Ge3SSeTe (space group P3m1), -2.25% biaxial strain in the (11-20) plane; HSE06@PBE (remark: doubtful: the k-points may have missed a band edge, or a crossing of bands); calculated band gap: 0.49 eV
SnPtS2Se2 (space group P3m1); HSE06@PBE; calculated band gap: 0.84 eV